First-principles data

Within r2SCAN on r2SCAN+rVV10 geometries, the reaction Si-H + NH3 → Si-NH2 + H2 of one molecule with one Si-H bond in hydrogenated amorphous Si network (H12Si108) in which 10% of the atoms are H (one selected 1.5 Å bond with a low TS, the attacked Si bonded to H at 1.50 Å and to Si at 2.32, 2.36 and 2.37 Å, the leaving H bonded to 1 Si) (remark: barely checked against measurements; a learned potential made the glass; some cells of the glass have a lower form; probably about 0.2 eV too low, to judge by coupled cluster on molecules; the highest of 2 saddles) is found to have an energy of the activated complex relative to the free gas and the bare glass of 0.98 eV.

The reaction Si-O + CH3OH → Si-OCH3 + H-O of one molecule with one Si-O bond in non-crystalline SiO2 with 1 mol of OH per 6 mol of Si (simulation cell Si36O75H6) (for one 1.63 Å Si–O bond chosen for its low-energy transition state, attacked Si coordinated by 4 O, leaving O by 2 Si, Si–O–Si angle 138°) was studied in r2SCAN+rVV10 (remark: barely checked against measurements; the glass is a bond-switching model; probably about 0.2 eV too low, to judge by coupled cluster on molecules), where its energy of the activated complex relative to the free gas and the bare glass equals 0.10 eV and its barrier to reaction from the molecule's energetically most favourable state beside the bond equals 0.76 eV.

Within r2SCAN on r2SCAN+rVV10 geometries, the reaction B-O + H2 → B-H + H-O of one molecule with one B-O bond in borosilicate glass with an atomic ratio B:Si = 4:15 (modeled as Si30B8O72) (one site chosen for a low-lying TS, bond length 1.37 Å, attacked B neighbors: 3 O, leaving O neighbors: 1 B + 1 Si, B–O–Si angle: 125°) (remark: barely checked against measurements; the glass is a bond-switching model; probably about 0.2 eV too low, to judge by coupled cluster on molecules; the attacked bond doesn't fully break) is found to have an energy of the activated complex relative to the free gas and the bare glass of 1.94 eV and a barrier to reaction from the molecule's energetically most favourable state beside the bond of 1.93 eV.

The ligand transfer F* + AlH(CH3)2 → H* + AlF(CH3)2, which hands H to a top In atom (originally bonded to 3 O and 3 F) on fluorinated bixbyite In2O3(111), with 3.4 F per nm² (1.78 nm² cell) was studied in rev-vdW-DF2//r2SCAN+rVV10 (remark: r2SCAN+rVV10 missed its lab check on barriers; a higher saddle may lie on the way; a lower path may exist; the barrier may be largely the molecule's release from another site), where its transition-state energy relative to the separated reactants equals -1.09 eV and its reverse activation barrier relative to the adsorbed products equals 0.47 eV.

The etch step (*O)3Si(NH2) + HCl(g) → (*O)3SiCl + NH3(g) (HCl replacing NH2) on α-cristobalite SiO2(101) at 4.9 NH2/nm² (supercell cross-section 1.63 nm²) was studied in r2SCAN+rVV10 (remark: this method missed its lab check on barriers; a higher saddle may lie on the way; a lower path may exist; the saddle covers only a later part of the step; the surface is metastable, as it has a lower form), where its transition-state energy relative to the separated reactants equals 0.44 eV.

Within r2SCAN+rVV10, the reaction Sr-O + NH3 → Sr-NH2 + H-O of one molecule with one Sr-O bond in amorphous SrTiO3 network (at one 2.5 Å bond picked as typical, with the attacked Sr bonded to 8 O, and the leaving O to 1 Ti and 4 Sr at angles of 87°, 95°, 104° and 105° to the bond) (remark: barely checked against measurements; a learned potential made the glass; other bonds change too; probably about 0.2 eV too low, to judge by coupled cluster on molecules; the search is unsure in glasses with a metal; the attacked bond doesn't fully break) is found to have an energy of the activated complex relative to the free gas and the bare glass of 1.73 eV.

The reaction Zn-O + H2O → Zn-OH + H-O of one molecule with one Zn-O bond in amorphous ZnSnO3 network (one typical site with d(Zn–O) = 1.99 Å, CN(attacked Zn) = 4 O, CN(leaving O) = 4 Zn, ∠Zn–O–Zn = 90°, 109° and 113° to this bond) was studied in rev-vdW-DF2 on r2SCAN+rVV10 geometries (remark: barely checked against measurements; a learned potential made the glass; other bonds change too; probably about 0.2 eV too low, to judge by coupled cluster on molecules; the search is unsure in glasses with a metal; the energy may include a settling of the glass), where its energy of the activated complex relative to the free gas and the bare glass equals 2.02 eV.

The reaction La-O + NH3 → La-NH2 + H-O of one molecule with one La-O bond in amorphous La2O3 network (one typical site with d(La–O) = 2.36 Å, CN(attacked La) = 6 O, CN(leaving O) = 4 La, ∠La–O–La = 100°, 120° and 133° to this bond) was studied in PBE0-D3(BJ) on r2SCAN+rVV10 geometries (remark: barely checked against measurements; a learned potential made the glass; other bonds change too; probably about 0.2 eV too low, to judge by coupled cluster on molecules; the search is unsure in glasses with a metal; the attacked bond doesn't fully break; a higher saddle may lie on the way), where its energy of the activated complex relative to the free gas and the bare glass equals 1.11 eV.

Within HSE06-D3(BJ)//r2SCAN+rVV10, the reaction NH3(g) → NH2* + H* (dissociative adsorption; NH2 goes to the Ga atom and H to the N atom) at two bonded surface atoms (bare Ga and bare N) on clean (10-10) face of GaN in which one silicon atom occupies the nearest like surface site sharing no bond with the reaction site (periodic surface cell, 1.32 nm²) (remark: r2SCAN+rVV10 missed its lab check on barriers) is found to have a transition-state energy relative to the separated reactants of -0.86 eV and an E_a,rev of 1.27 eV.

The reaction Si-F + H2S → Si-SH + HF of one molecule with one Si-F bond in fluorinated silica glass (SiOF) at 7 at.% F (simulated as Si36F8O68) (on average for 3 bonds taken as representative) was studied in r2SCAN on r2SCAN+rVV10 geometries (remark: barely checked against measurements; the glass is a bond-switching model; probably about 0.2 eV too low, to judge by coupled cluster on molecules), where its energy of the activated complex relative to the free gas and the bare glass equals 2.08 eV and its barrier to reaction from the molecule's energetically most favourable state beside the bond equals 1.85 eV.

The reaction Si-O + CH3OH → Si-OCH3 + H-O of one molecule with one Si-O bond in low-k organosilicate glass (SiCOH) with a 1:3 CH3:Si ratio (Si30C10O55H30 supercell) (minimum from a search over such bonds) was studied in rev-vdW-DF2 on r2SCAN+rVV10 geometries (remark: barely checked against measurements; the glass is a bond-switching model; probably about 0.2 eV too low, to judge by coupled cluster on molecules), where its energy of the activated complex relative to the free gas and the bare glass equals 0.28 eV.

Within r2SCAN on r2SCAN+rVV10 geometries, the reaction Nb-O + H2 → Nb-H + H-O of one molecule with one Nb-O bond in amorphous Nb2O5 network (at a typical Nb–O–Nb linkage of 145°, breaking bond 1.86 Å, target Nb bonded to 6 O, leaving O to 2 Nb) (remark: barely checked against measurements; a learned potential made the glass; other bonds change too; probably about 0.2 eV too low, to judge by coupled cluster on molecules; the search is unsure in glasses with a metal; reducing the cations instead may be far more favourable; the attacked bond doesn't fully break) is found to have an energy of the activated complex relative to the free gas and the bare glass of 1.72 eV and a barrier to reaction from the molecule's energetically most favourable state beside the bond of 1.52 eV.

The reaction Ge-Se + HF → Ge-F + H-Se of one molecule with one Ge-Se bond in amorphous GeSe network (one typical site, bond length 2.37 Å, attacked Ge bound to 2 Se and 2 Ge, leaving Se bound to 2 Ge with a bond angle of 107°) was studied in rev-vdW-DF2 on r2SCAN+rVV10 geometries (remark: barely checked against measurements; a learned potential made the glass; probably about 0.2 eV too low, to judge by coupled cluster on molecules), where its energy of the activated complex relative to the free gas and the bare glass equals 1.14 eV.

Within rev-vdW-DF2 on r2SCAN+rVV10 geometries, the reaction Ge-Se + H2S → Ge-SH + H-Se of one molecule with one Ge-Se bond in amorphous GeSe2 network (scission of one 2.38 Å bond chosen for its low-energy product, with 4 Se around the attacked germanium and 2 Ge subtending 81° at the leaving selenium) (remark: barely checked against measurements; a learned potential made the glass; probably about 0.2 eV too low, to judge by coupled cluster on molecules) is found to have an energy of the activated complex relative to the free gas and the bare glass of 0.78 eV and a barrier to reaction from the molecule's energetically most favourable state beside the bond of 1.20 eV.

Within PBE0-D3(BJ) on r2SCAN+rVV10 geometries, the reaction Y-O + NH3 → Y-NH2 + H-O of one molecule with one Y-O bond in amorphous Y2O3 network (one 2.33 Å bond taken as a low-product site, its attacked Y bound to 7 O and its leaving O bound to 4 Y at 103°, 132° and 139° to the bond) (remark: barely checked against measurements; a learned potential made the glass; other bonds change too; probably about 0.2 eV too low, to judge by coupled cluster on molecules; the search is unsure in glasses with a metal; includes a lasting rearrangement of the glass) is found to have an energy of the activated complex relative to the free gas and the bare glass of 0.38 eV.

The etch step (*Si)2(*SiCl)SiCl + Cl(g) → (*Si)(*SiCl)SiCl2 + *Si• (Cl• breaking the Si-Si back bond; biaxially strained by +2%) on Si(100)-(2×1) slab fully Cl-capped at the dimers, one Cl per dimer atom (1.23 nm^2 surface supercell) was studied in RPBE//r2SCAN+rVV10 (remark: r2SCAN+rVV10 missed its lab check on barriers; a barrierless path may exist; semilocal DFT tends to lower or remove radicals' barriers; the saddle may be that of another motion; without the halogen atom's spin-orbit coupling), where its transition-state energy relative to the separated reactants equals 0.08 eV.